rhombohedral NaNdS$_{2}$ [R$\bar{3}$m, rhombohedral] by the study of doping limits (r2SCAN, against HSE06's band edges) → p-type dopability limit above the valence band edge 0.87 eV, depth of the n-type pinning level below the bottom of the conduction band -0.25 eV
KSiTe2 [Fmm2] by the study of doping limits (r2SCAN, against HSE06's band edges) → p-type dopability limit above the valence band edge 0.48 eV, depth of the n-type pinning level below the bottom of the conduction band 0.77 eV, doping limit (lesser of n-type and p-type) 0.48 eV
beta-gallium(II) sulfide by the study of doping limits (r2SCAN+rVV10, against HSE06's band edges) → p-type dopability limit above the valence band edge -0.45 eV, depth of the n-type pinning level below the bottom of the conduction band -0.32 eV, higher of the two doping limits, each measured into the gap from its band edge -0.32 eV
rhombohedral LaInSe$_{2}$ [R$\bar{3}$m, rhombohedral] by the study of doping limits (r2SCAN+rVV10, against HSE06's band edges) → p-type dopability limit above the valence band edge 0.08 eV
β-silicon carbide by the study of doping limits (r2SCAN+rVV10, against HSE06's band edges) → p-type dopability limit above the valence band edge -0.62 eV, depth of the n-type pinning level below the bottom of the conduction band -2.37 eV
monoclinic Ga$_{3}$AsS$_{3}$ [Pc, monoclinic] by the study of doping limits (r2SCAN+rVV10, against HSE06's band edges) → p-type dopability limit above the valence band edge 0.77 eV, depth of the n-type pinning level below the bottom of the conduction band 0.57 eV, doping limit (lesser of n-type and p-type) 0.57 eV
tetragonal ZnGa$_{2}$GeP$_{4}$ [I$\bar{4}$2m, tetragonal] by the study of doping limits (r2SCAN, against HSE06's band edges) → p-type dopability limit above the valence band edge 0.25 eV, depth of the n-type pinning level below the bottom of the conduction band 0.67 eV, doping limit (lesser of n-type and p-type) 0.25 eV
LiSiSe2 [P-1] by the study of doping limits (r2SCAN, against HSE06's band edges) → p-type dopability limit above the valence band edge 0.65 eV, depth of the n-type pinning level below the bottom of the conduction band 0.98 eV, doping limit (lesser of n-type and p-type) 0.65 eV